| compound | space group | case | theory | remark | result |
|---|---|---|---|---|---|
| gas-phase reaction SnCl3(NHMe) → SnCl3 + NHMe | - | - | r2SCAN-D4//PBE0-D3(BJ) | not checked against measurements | bond strength as the dissociation enthalpy at T = 298 K 239.7 kJ mol⁻¹ |
| elemental silicon | - | complex of the C interstitial and a substitutional As dopant, charge 0, spin 1/2, about Cs symmetry, nucleus: Si with 1 C at 1.86 Å and 3 Si at 2.32 to 2.43 Å, 1.86 Å from the atom with the most spin | PBEsol on HSE06 geometries | sensitive to the k-mesh; the isotropic part lacks core polarization | isotropic hyperfine constant a(²⁹Si) 16.0 MHz; anisotropic part b of the silicon-29 hyperfine interaction (where A∥ = a + 2b) 0.42 MHz |
| coincidence interface of Al-terminated θ-CuAl2(001) with Ti(0001) | - | coincidence lattice with 3:15 surface cells, θ = 15°, ε(Ti) = 0.1%, -3.6% | r2SCAN | this method missed its lab check; an idealized interface; the partner is strained, as a thick film wouldn't be; the partner has distorted; the interface was relaxed in a higher electronic state | adhesion energy 3.26 J/m² |
| monoclinic indium gallium zinc oxide | P2/m, monoclinic | oxygen–indium divacancy, In and O sites in an ordered cation arrangement, the In site with 6 O neighbours (mean distance 2.19 Å), the O site with 3 In + 1 Zn (mean distance 2.12 Å), net moment of 1 μB in charge state +2 and 2 μB in charge state +1, taking the metastable configuration of charge state +1 | HSE06 | one charge is never the lowest (negative U) | charge-state transition level (+2/+1) referenced to the VBM 3.01 eV; charge-state transition level (+2/+1) under the CBM 0.01 eV |